Computed values

1. adsorbate-free Co(0001), C atom (bonded to 2 H and 2 C) of intact adsorbed EtCOOH, θ = 1.19 nm⁻²: PBEsol ΔSCF on r²SCAN+rVV10 geometries (remark: not checked against measurements; the hole is probably overscreened in this small cell; a charge-transfer final state, so the main line may lie higher) core-level C 1s binding-energy shift (relative to C bonded to 2 H and 2 C in gaseous EtCOOH, after adding the adsorbate-free surface's work function) -0.35 eV
2. amorphous In2O3 network, reaction In-O + NH3 → In-NH2 + H-O of one molecule with one In-O bond, for one 2.24 Å In–O linkage taken as typical, its attacked In having 6 bonds to O and its outgoing O bridging 4 In at 99°, 100° and 103° to the linkage: r²SCAN on r²SCAN+rVV10 geometries (remark: barely checked against measurements; a learned potential made the glass; other bonds change too; probably about 0.2 eV too low, to judge by coupled cluster on molecules; the search is unsure in glasses with a metal; the attacked bond doesn't fully break; includes a lasting rearrangement of the glass) transition state energy ETS (referenced to the free gas and pristine glass) 3.19 eV
3. Ga-Zn-O in the amorphous phase (Ga:Zn at. ratio 1:5), O atom (bonded to 1 Ga and 3 Zn; 3.61 Å from the defect) at an O vacancy (charge 0; the missing O was bonded to 1 Ga and 3 Zn; nearest metals Ga at 1.4 Å, Zn at 1.7 Å, Zn at 2.0 Å, Zn at 2.3 Å and Zn at 3.4 Å): DFT (r2SCAN) (remark: not checked against measurements; a learned potential made the glass; with the core hole its sign may differ) initial-state O 1s core-level binding energy shift relative to the O average in the defect-free film 0.48 eV, change in the atom's initial-state O 1s binding energy on introducing the defect -0.01 eV
4. P21/c monoclinic phase of Hf0.5Zr0.5O2 with N dopants at 3.12% of anion sites and charge-neutralizing O vacancies at 1.56% of sites, εxx = εyy = +2% referred to the polar phase's (111) plane, this phase's own lowest-energy orientation, one SQS realization, Hf16Zr16O61N2: r²SCAN+rVV10 (remark: not checked against measurements) energy above the polar Pca2_1 film -17.9 meV per formula unit
5. amorphous Zr2Al2O7 network, reaction Zr-O + H2 → Zr-H + H-O of one molecule with one Zr-O bond, at one 2.12 Å bond picked for a low transition state, with the attacked Zr bonded to 6 O, and the leaving O to 2 Al and 1 Zr at angles of 108° and 130° to the bond, with the molecule beside it, before it reacts: r²SCAN+rVV10 (remark: a learned potential made the glass) leaving-group distance d(Zr–O_lg) at the attacked Zr 2.12 Å, interatomic distance from the attacked Zr center to the attacking H of the reacting molecule 2.44 Å, H(attacking)–H(transferred) distance 0.76 Å, distance d(O–H) between the leaving and transferred atoms 2.30 Å
6. MgO, nearest-neighbor Sc_Mg–Sc_Mg pair, most stable geometry for each charge state: hybrid DFT (HSE06) (remark: the supercell may bias an open shell's anisotropy; not checked against measurements) lowest principal value of the force dipole tensor at defect charge q = 0 (positive when it dilates the crystal) 7.1 eV, intermediate eigenvalue of the elastic dipole tensor in charge state 0 (positive for lattice expansion) 11.6 eV, largest eigenvalue of the defect force-dipole tensor at charge 0 (positive when the defect expands the lattice) 15.1 eV
7. gas-phase reaction Hf(MeCp)2(CH3)2 + cyclo[OSiH2OSiH2OSiH2] → Hf(OSiH2OSiH2OSiH2(cyclo[C(CH3)CHCHCHCH]))(MeCp)(CH3)2, second reactant: a molecular model of a siloxane ring of three Si; surface modeled: silica: ωB97X-D3(BJ) Hirshfeld partial charge on Hf in the reaction product 0.67 e, Hirshfeld charge of the reaction-site Si atom in the product 0.40 e
8. the reactant complex of the gas-phase oxygen transfer IrCl3 + N2O → IrOCl3 + N2, triplet: r²SCAN-D4//ωB97X-D3(BJ) (remark: not checked against measurements; strong spin-orbit coupling is left out) enthalpy relative to the separated reactants at 298 K -35.5 kJ mol⁻¹